First-principles data

Formula; System; Functional; Remark; Fermi level above the conduction band edge (undoped host with as many electrons in rigid bands) [eV]; Density of states at the Fermi level (undoped host with as many electrons in rigid bands) [per eV per cm³]
Te-doped InP (F-43m, 6.25% of P sites substituted, 1.2×10²¹ cm⁻³); regular array of uncharged dopant atoms, r2SCAN+rVV10-optimized cell of the undoped host, spin-orbit effects omitted; TASK on r2SCAN geometries; not checked against measurements; 0.859; 6e+21